Simulation summary

MgS4Zn3 (space group P-43m) / HSEsol, of the electrons alone, at long wavelengths / birefringence 0.000 / refr. index 2.204
MgO4Zn3 (space group Cm) / r2SCAN, of the electrons alone, at long wavelengths / birefringence 0.017 / refr. index 1.953
TbCu3S3 (space group R-3) / r2SCAN, of the electrons alone, at long wavelengths / birefringence 0.187 / refr. index 2.990
O6TiZr2 (space group Pbcn) / r2SCAN, of the electrons alone, at long wavelengths / birefringence 0.169 / refr. index 2.327
Bi2O5Ti (space group Cmc2_1) / r2SCAN, of the electrons alone, at long wavelengths / birefringence 0.022 / refr. index 2.281
SrAl2O4 (space group P21) / r2SCANh, of the electrons alone, at long wavelengths / birefringence 0.010 / refr. index 1.639; vs lab value: refractive index = 1.649 (at 589 nm, least principal value)
O4SnZr (space group P2/c) / PBE0, of the electrons alone, at long wavelengths / birefringence 0.064 / refr. index 2.028
BaO6SrTi2 (space group P4mm) / r2SCANh, of the electrons alone, at long wavelengths / birefringence 0.086 / refr. index 2.262; vs lab value: Ba0.5Sr0.5TiO3 (alloy, Pm-3m): refractive index = 2.37 (film, at 600 nm, 298 K)
P3SbSn2Zn2 (space group C2) / r2SCAN, of the electrons alone, at long wavelengths / birefringence 0.205 / refr. index 3.528
BeHgTe2 (space group I-42d) / HSEsol, of the electrons alone, at long wavelengths / birefringence 0.126 / refr. index 2.974
AuF5Zn2 (space group C2/c) / r2SCAN0, of the electrons alone, at long wavelengths / birefringence 0.019 / refr. index 1.595
BaCoF6K (space group F-43m) / r2SCAN+U, of the electrons alone, at long wavelengths / birefringence 0.000 / refr. index 1.550
CsErSe3Zn (space group Cmcm) / HSEsol, of the electrons alone, at long wavelengths / birefringence 0.286 / refr. index 2.232
AgZnGaS3 (space group Cm) / HSE06, of the electrons alone, at long wavelengths / birefringence 0.039 / refr. index 2.362
Au2BaGeSe4 (space group C222_1) / r2SCAN, of the electrons alone, at long wavelengths / birefringence 0.380 / refr. index 2.829
Mg4STe3 (space group Pmm2) / HSE06, of the electrons alone, at long wavelengths / birefringence 0.003 / refr. index 2.175